Calculated properties

[derived from perturbation theory for the dielectric response (r²SCAN)] SbPO4 in P2_1/m, monoclinic: in-plane birefringence = 0.087
[derived from perturbation theory for the dielectric response (r²SCAN)] CaI3SCN in Pmn2_1, orthorhombic: in-plane birefringence = 1.811
[derived from perturbation theory for the dielectric response (r²SCAN)] GaOBr in Pmmn, orthorhombic: in-plane birefringence = 0.249
[derived from perturbation theory for the dielectric response (r²SCAN)] AgC4N3 in Ima2, orthorhombic: in-plane birefringence = 0.078
[derived from perturbation theory for the dielectric response (r²SCAN)] SbBO3 in P21: in-plane birefringence = 0.269
[derived from perturbation theory for the dielectric response (r²SCAN)] GaInS2 in P-1, triclinic: in-plane birefringence = 0.339
[derived from perturbation theory for the dielectric response (r²SCAN)] HfNI in P2_1/m, monoclinic: in-plane birefringence = 0.293
[derived from perturbation theory for the dielectric response (r²SCAN)] CuC4N3 in P1, triclinic: in-plane birefringence = 0.767